r2SCAN+rVV10 run on TlInBr4 (P2/c, #13) finished: nearest-neighbour bond length d(In–Br) = 2.52 Å, nearest-neighbour bond length d(Tl–Br) = 3.30 Å
r²SCAN run on TiPdZn6 (P4/mmm, #123) finished: nearest-neighbour bond length d(Pd–Zn) = 2.66 Å, shortest Zn–Zn distance = 2.66 Å, nearest-neighbour bond length d(Ti–Zn) = 2.70 Å